Calculated properties

1. pristine Mo(110), N atom (bonded to C and W, and to Mo of the surface; one of 2 alike) of intact adsorbed W(NtBu)2(NMe2)2, coverage 0.65 per nm²: r²SCAN+rVV10 (remark: partly dissociated, with a bond stretched by over 18%; at best metastable, as a reacted form is lower) bond length d(N-C) 1.48 angstrom, bond length d(N-W) 2.00 angstrom, interatomic distance of the N-Mo bond (adsorbate to substrate) 1.99 angstrom, perpendicular height above the outermost heavy atom of the adsorbate-free substrate 2.3 angstrom
2. bare Pt(111), N atom (bonded to 2 C and Si, and to Pt of the surface; one of 2 alike) of intact adsorbed SiMe2(NMe2)2, coverage 0.94 per nm²: r²SCAN+rVV10 bond length d(N-C) 1.49 angstrom, bond length d(N-Si) 1.81 angstrom, interatomic distance of the N-Pt bond (adsorbate to substrate) 2.24 angstrom, perpendicular height above the outermost heavy atom of the adsorbate-free substrate 2.4 angstrom